Simulation summary

When barium indate (space group C2/m) is calculated with r2SCAN+D3(BJ)-ATM, the formation energy from the elements is -2.29 eV/atom.
We ran r2SCAN+D3(BJ)+SOC on ordered Hg0.5Zn0.5S (space group Pmn2_1) (remark: doubtful: it includes the strain energy of another functional's geometry) and found that its formation energy from the elements is -0.64 eV/atom.
We ran DFT (PBEsol) on Ca8MgZn5 (space group Amm2) and found that its formation energy from the elements is -0.12 eV/atom.
We ran TM on ordered Zr0.5Ti0.5N (space group P-3m1) (remark: doubtful: it includes the strain energy of another functional's geometry) and found that its formation energy from the elements is -1.81 eV/atom.
We ran PET-OMat-S (machine-learned potential) on UFe2Si2 (space group I4/mmm) and found that its formation energy from the elements is -0.54 eV/atom.
We ran BEEF-vdW on Mn2AuC (space group R-3m) (remark: doubtful: it includes the strain energy of another functional's geometry) and found that its formation energy from the elements is -0.02 eV/atom.
We ran DFT (LDA) on stage-2 lithiated graphite (LiC12) (remark: doubtful: it includes the strain energy of another functional's geometry) and found that its formation energy from the elements is -0.02 eV/atom.
We ran rVV10 on a freestanding sheet of Sb6SeTe8 (space group C2/m) (1 layer) and found that its formation energy from the elements is -0.05 eV/atom.
We ran OFR2 on HfRuSi (space group Pnma) (remark: doubtful: it includes the strain energy of another functional's geometry) and found that its formation energy from the elements is -0.91 eV/atom.
We ran DFT (LDA) on VMoIr6 (space group P-6m2) (remark: doubtful: it includes the strain energy of another functional's geometry) and found that its formation energy from the elements is -0.43 eV/atom.
When Ca4CuAg3Te4F4 (space group I-42m) is calculated with DFT (r2SCAN), the formation energy from the elements is -2.07 eV/atom.
When HfCrSi (space group Pnma) is calculated with DFT (PBEsol), the formation energy from the elements is -0.63 eV/atom.